Formula; Symmetry; Case; Theory; Remark; Result
Ag₅SbO₄Se; P4/nmm, #129; -; LDA; -; average DOS within approximately ±0.4 eV of the Fermi level 0.129 states/eV per atom
Y2NiGe3; P6/mmm; +3% biaxial strain in the (11-20) plane; MS0; -; average DOS within approximately ±0.4 eV of the Fermi level 0.379 states/eV per atom
TiRhPtZn; I4̄m2, #119; -; OFR2; -; average DOS within approximately ±0.4 eV of the Fermi level 0.560 states/eV per atom
MgZr₂Pt₉; P4/mmm, #123; +1% biaxial strain in the (110) plane; r2SCAN; -; "average DOS within approximately ±0.4 eV of the Fermi level 0.529 states/eV per atom; strain energy 3.974 meV/atom; mean biaxial stress (tension positive) 3.878 GPa"
Ti5Co2; C2/c; -; MS1; doubtful: the average over energy may be far from the value at the Fermi level itself, and can even change the other way; average DOS within approximately ±0.4 eV of the Fermi level 0.899 states/eV per atom
C₆H₅NTe₃; P2₁/m, #11; at 1 GPa; HSE06+D3(BJ); doubtful; average DOS within approximately ±0.4 eV of the Fermi level 0.080 states/eV per atom
Sr₂Mg₂SiGa; P2₁/m, #11; -; HISS; -; average DOS within approximately ±0.4 eV of the Fermi level 0.312 states/eV per atom
Ti₃Co₃RuAl; C222₁, #20; -; BEEF-vdW; -; "average DOS within approximately ±0.4 eV of the Fermi level 0.718 states/eV per atom; DOS spin polarization near EF 33.33 %; largest on-site spin moment 0.842 Bohr magnetons"
Pd₃PtNi₆; Cm, #8; Cm order with 36% unlike pairs; PBEsol; -; "average DOS within approximately ±0.4 eV of the Fermi level 1.475 states/eV per atom; DOS spin polarization near EF -56.33 %; largest on-site spin moment 0.797 Bohr magnetons; energy measured from that of the Pm ordering with an unlike-pair fraction of 54% -10.32 meV/atom"
ordered Ta₀.₅Nb₀.₅W₃; Amm2, #38; -; r2SCAN; -; "average DOS within approximately ±0.4 eV of the Fermi level 0.386 states/eV per atom; configurational energy (P4/mmm ordering taken as zero) 0.110 meV/atom"
W4ReMo3Sn4; Amm2; -0.75% biaxial strain in the (100) plane; r2SCAN; -; "average DOS within approximately ±0.4 eV of the Fermi level 0.394 states/eV per atom; strain energy 2.304 meV/atom; mean biaxial stress (tension positive) -2.723 GPa"
HfZrTiNi4As3P; Pm; +2% biaxial strain in the (001) plane; r2SCAN; doubtful: the average over energy may be far from the value at the Fermi level itself, and can even change the other way; average DOS within approximately ±0.4 eV of the Fermi level 0.380 states/eV per atom
TaRh₆Al₅; Cmmm, #65; -; r2SCAN; -; average DOS within approximately ±0.4 eV of the Fermi level 0.551 states/eV per atom
Sn₅Se₇; P3̄m1, #164; on the lattice of Sn5Te7; mBEEF; -; average DOS within approximately ±0.4 eV of the Fermi level 0.398 states/eV per atom
Ag₁₂InSn₂; I4/m, #87; -; WC; -; average DOS within approximately ±0.4 eV of the Fermi level 0.269 states/eV per atom
Si₅NbAl₂C₄; P3m1, #156; -; LDA; -; average DOS within approximately ±0.4 eV of the Fermi level 0.284 states/eV per atom